Simulation summary

## gaseous CoCl2(NCMe), name: (acetonitrile)dichlorocobalt
G0W0@ωB97X-D3(BJ)//ωB97X-D3(BJ) results
remark: not checked against measurements
BE of occupied level 19 (levels counted from the highest, degeneracies grouped): 16.7 eV
BE of occupied level 20 (levels counted from the highest, degeneracies grouped): 17.2 eV
BE of occupied level 21 (levels counted from the highest, degeneracies grouped): 17.6 eV
BE of occupied level 22 (levels counted from the highest, degeneracies grouped): 19.0 eV
BE of occupied level 23 (levels counted from the highest, degeneracies grouped): 19.1 eV
BE of occupied level 24 (levels counted from the highest, degeneracies grouped): 23.5 eV

## gaseous Hf(MeCp)(NMe2)2, name: bis(dimethylamido)(methylcyclopentadienyl)hafnium
G0W0@ωB97X-D3(BJ)//ωB97X-D3(BJ) results
remark: not checked against measurements
BE of occupied level 19 (levels counted from the highest, degeneracies grouped): 19.6 eV
BE of occupied level 20 (levels counted from the highest, degeneracies grouped): 21.3 eV
BE of occupied level 21 (levels counted from the highest, degeneracies grouped): 22.4 eV
BE of occupied level 22 (levels counted from the highest, degeneracies grouped): 23.8 eV
BE of occupied level 23 (levels counted from the highest, degeneracies grouped): 26.7 eV
BE of occupied level 24 (levels counted from the highest, degeneracies grouped): 26.9 eV

## gaseous Zr(NMe2)(OH)2, name: (dimethylamido)dihydroxozirconium
G0W0@ωB97X-D3(BJ)//ωB97X-D3(BJ) results
remark: not checked against measurements
BE of occupied level 19 (levels counted from the highest, degeneracies grouped): 36.4 eV
BE of occupied level 20 (levels counted from the highest, degeneracies grouped): 37.0 eV

## gaseous Si(OMe)3(StBu), name: (tert-butanethiolato)trimethoxysilane
G0W0@ωB97X-D3(BJ)//ωB97X-D3(BJ) results
BE of occupied level 19 (levels counted from the highest, degeneracies grouped): 18.2 eV

## gaseous ZrF(NMe2)2, name: bis(dimethylamido)fluorozirconium
G0W0@ωB97X-D3(BJ)//ωB97X-D3(BJ) results
remark: not checked against measurements
BE of occupied level 19 (levels counted from the highest, degeneracies grouped): 33.4 eV
BE of occupied level 20 (levels counted from the highest, degeneracies grouped): 35.3 eV
BE of occupied level 21 (levels counted from the highest, degeneracies grouped): 36.2 eV
BE of occupied level 22 (levels counted from the highest, degeneracies grouped): 37.3 eV

## gaseous CoCl(NH2), name: amidochlorocobalt
G0W0@ωB97X-D3(BJ)//ωB97X-D3(BJ) results
remark: not checked against measurements
BE of occupied level 19 (levels counted from the highest, degeneracies grouped): 16.7 eV
BE of occupied level 20 (levels counted from the highest, degeneracies grouped): 23.8 eV
BE of occupied level 21 (levels counted from the highest, degeneracies grouped): 26.4 eV

## gaseous PtBr3, name: platinum tribromide
G0W0@ωB97X-D3(BJ)//ωB97X-D3(BJ) results
remark: not checked against measurements
BE of occupied level 19 (levels counted from the highest, degeneracies grouped): 24.1 eV
BE of occupied level 20 (levels counted from the highest, degeneracies grouped): 24.6 eV

## gaseous SiCpF2, name: (cyclopentadienyl)difluorosilicon
G0W0@ωB97X-D3(BJ)//ωB97X-D3(BJ) results
remark: not checked against measurements
BE of occupied level 19 (levels counted from the highest, degeneracies grouped): 19.1 eV
BE of occupied level 20 (levels counted from the highest, degeneracies grouped): 19.3 eV
BE of occupied level 21 (levels counted from the highest, degeneracies grouped): 22.9 eV
BE of occupied level 22 (levels counted from the highest, degeneracies grouped): 27.0 eV
BE of occupied level 23 (levels counted from the highest, degeneracies grouped): 37.2 eV

## gaseous WOCl4(OMe2), name: tetrachloro(dimethyl ether)oxotungsten
G0W0@ωB97X-D3(BJ)//ωB97X-D3(BJ) results
remark: not checked against measurements
BE of occupied level 19 (levels counted from the highest, degeneracies grouped): 22.4 eV
BE of occupied level 20 (levels counted from the highest, degeneracies grouped): 24.4 eV
BE of occupied level 21 (levels counted from the highest, degeneracies grouped): 24.7 eV
BE of occupied level 22 (levels counted from the highest, degeneracies grouped): 25.3 eV
BE of occupied level 23 (levels counted from the highest, degeneracies grouped): 29.3 eV
BE of occupied level 24 (levels counted from the highest, degeneracies grouped): 33.2 eV

## gaseous Hf(allyl)(NMe2)3, name: (allyl)tris(dimethylamido)hafnium
G0W0@ωB97X-D3(BJ)//ωB97X-D3(BJ) results
remark: not checked against measurements
BE of occupied level 19 (levels counted from the highest, degeneracies grouped): 19.5 eV
BE of occupied level 20 (levels counted from the highest, degeneracies grouped): 21.4 eV
BE of occupied level 21 (levels counted from the highest, degeneracies grouped): 22.5 eV
BE of occupied level 22 (levels counted from the highest, degeneracies grouped): 24.9 eV
BE of occupied level 23 (levels counted from the highest, degeneracies grouped): 26.7 eV
BE of occupied level 24 (levels counted from the highest, degeneracies grouped): 39.1 eV

## gaseous VCl3(NEt2), name: trichloro(diethylamido)vanadium
G0W0@ωB97X-D3(BJ)//ωB97X-D3(BJ) results
remark: not checked against measurements
BE of occupied level 19 (levels counted from the highest, degeneracies grouped): 16.9 eV
BE of occupied level 20 (levels counted from the highest, degeneracies grouped): 17.3 eV
BE of occupied level 21 (levels counted from the highest, degeneracies grouped): 19.8 eV
BE of occupied level 22 (levels counted from the highest, degeneracies grouped): 21.6 eV
BE of occupied level 23 (levels counted from the highest, degeneracies grouped): 23.6 eV
BE of occupied level 24 (levels counted from the highest, degeneracies grouped): 24.2 eV

## gaseous Nb(NEt2)3, name: tris(diethylamido)niobium
G0W0@ωB97X-D3(BJ)//ωB97X-D3(BJ) results
remark: not checked against measurements
BE of occupied level 19 (levels counted from the highest, degeneracies grouped): 15.3 eV
BE of occupied level 20 (levels counted from the highest, degeneracies grouped): 15.5 eV
BE of occupied level 21 (levels counted from the highest, degeneracies grouped): 15.8 eV
BE of occupied level 22 (levels counted from the highest, degeneracies grouped): 18.7 eV
BE of occupied level 23 (levels counted from the highest, degeneracies grouped): 19.7 eV
BE of occupied level 24 (levels counted from the highest, degeneracies grouped): 20.4 eV

## gaseous ZrCl2(NEt2), name: dichloro(diethylamido)zirconium
G0W0@ωB97X-D3(BJ)//ωB97X-D3(BJ) results
remark: not checked against measurements
BE of occupied level 19 (levels counted from the highest, degeneracies grouped): 23.9 eV
BE of occupied level 20 (levels counted from the highest, degeneracies grouped): 24.9 eV
BE of occupied level 21 (levels counted from the highest, degeneracies grouped): 27.8 eV
BE of occupied level 22 (levels counted from the highest, degeneracies grouped): 36.8 eV
BE of occupied level 23 (levels counted from the highest, degeneracies grouped): 37.4 eV

## gaseous mmp, name: 1-methoxy-2-methyl-2-propoxyl radical
G0W0@ωB97X-D3(BJ)//ωB97X-D3(BJ) results
remark: not checked against measurements
BE of occupied level 19 (levels counted from the highest, degeneracies grouped): 16.6 eV
BE of occupied level 20 (levels counted from the highest, degeneracies grouped): 16.8 eV
BE of occupied level 21 (levels counted from the highest, degeneracies grouped): 18.5 eV
BE of occupied level 22 (levels counted from the highest, degeneracies grouped): 21.4 eV
BE of occupied level 23 (levels counted from the highest, degeneracies grouped): 22.8 eV
BE of occupied level 24 (levels counted from the highest, degeneracies grouped): 23.4 eV

## gaseous Ir(acac)(CO), name: (acetylacetonato)(carbonyl)iridium
G0W0@ωB97X-D3(BJ)//ωB97X-D3(BJ) results
remark: not checked against measurements
BE of occupied level 19 (levels counted from the highest, degeneracies grouped): 17.3 eV
BE of occupied level 20 (levels counted from the highest, degeneracies grouped): 18.0 eV
BE of occupied level 21 (levels counted from the highest, degeneracies grouped): 18.9 eV
BE of occupied level 22 (levels counted from the highest, degeneracies grouped): 19.8 eV
BE of occupied level 23 (levels counted from the highest, degeneracies grouped): 23.0 eV
BE of occupied level 24 (levels counted from the highest, degeneracies grouped): 24.3 eV

## gaseous SiMe2(CF3), name: dimethyl(trifluoromethyl)silicon
G0W0@ωB97X-D3(BJ)//ωB97X-D3(BJ) results
remark: not checked against measurements
BE of occupied level 19 (levels counted from the highest, degeneracies grouped): 22.9 eV
BE of occupied level 20 (levels counted from the highest, degeneracies grouped): 23.5 eV
BE of occupied level 21 (levels counted from the highest, degeneracies grouped): 37.6 eV
BE of occupied level 22 (levels counted from the highest, degeneracies grouped): 40.2 eV

## gaseous MoCl3(NEtMe), name: trichloro(ethylmethylamido)molybdenum
G0W0@ωB97X-D3(BJ)//ωB97X-D3(BJ) results
remark: not checked against measurements
BE of occupied level 19 (levels counted from the highest, degeneracies grouped): 16.8 eV
BE of occupied level 20 (levels counted from the highest, degeneracies grouped): 17.1 eV
BE of occupied level 21 (levels counted from the highest, degeneracies grouped): 20.5 eV
BE of occupied level 22 (levels counted from the highest, degeneracies grouped): 22.4 eV
BE of occupied level 23 (levels counted from the highest, degeneracies grouped): 24.2 eV
BE of occupied level 24 (levels counted from the highest, degeneracies grouped): 24.2 eV

## gaseous P(OEt)2, name: diethoxophosphorus
G0W0@ωB97X-D3(BJ)//ωB97X-D3(BJ) results
remark: not checked against measurements
BE of occupied level 19 (levels counted from the highest, degeneracies grouped): 21.0 eV
BE of occupied level 20 (levels counted from the highest, degeneracies grouped): 24.6 eV
BE of occupied level 21 (levels counted from the highest, degeneracies grouped): 31.1 eV
BE of occupied level 22 (levels counted from the highest, degeneracies grouped): 32.1 eV

## gaseous CuCl(thf), name: chloro(tetrahydrofuran)copper
G0W0@ωB97X-D3(BJ)//ωB97X-D3(BJ) results
remark: not checked against measurements
BE of occupied level 19 (levels counted from the highest, degeneracies grouped): 25.1 eV
BE of occupied level 20 (levels counted from the highest, degeneracies grouped): 26.1 eV
BE of occupied level 21 (levels counted from the highest, degeneracies grouped): 33.6 eV

## gaseous Hf(NEtMe)4, name: tetrakis(ethylmethylamido)hafnium (TEMAH)
G0W0@ωB97X-D3(BJ)//ωB97X-D3(BJ) results
remark: not checked against measurements
BE of occupied level 19 (levels counted from the highest, degeneracies grouped): 23.6 eV
BE of occupied level 20 (levels counted from the highest, degeneracies grouped): 26.7 eV
BE of occupied level 21 (levels counted from the highest, degeneracies grouped): 39.1 eV